DFT results

crystal & space group & method & formation energy [eV/atom] & experimental value \\
\hline
TiO5S & #62 & DFT (r2SCAN) & -2.22 & TiO5S (phase not stated): formation enthalpy -1637 kJ/mol (298 K) \\
CsSe4 & #57 & r2SCAN+rVV10 & -0.53 & - \\